TiSnN2H2 (space group P4mm) by MACE-MPA-0 (machine-learned potential) (remark: without LO-TO splitting) → highest zone-center phonon 1017 cm⁻¹
HfFe4Co (space group F-43m) by PET-OMat-S (machine-learned potential) (remark: without LO-TO splitting) → highest zone-center phonon 383 cm⁻¹
Y4IrNi3 (space group I4/mmm) by SevenNet-l3i5 (machine-learned potential) (remark: without LO-TO splitting) → highest zone-center phonon 205 cm⁻¹
Y2CuAl (space group P4/mmm) by DFT-PBEsol (remark: without LO-TO splitting) → highest zone-center phonon 250 cm⁻¹
CaWS4 (space group P2/c) by PET-MAD-S 1.6 (machine-learned potential) (remark: without LO-TO splitting) → highest zone-center phonon 469 cm⁻¹
SnZnSSe (space group Pmmn) by DFT-PBEsol (remark: without LO-TO splitting) → highest zone-center phonon 216 cm⁻¹
MnCoZn4 (space group Immm) by DFT-PBEsol (remark: without LO-TO splitting) → highest zone-center phonon 264 cm⁻¹
TaNb2W4Ru (space group R-3m) by DFT-HSE06 (remark: without LO-TO splitting) → highest zone-center phonon 248 cm⁻¹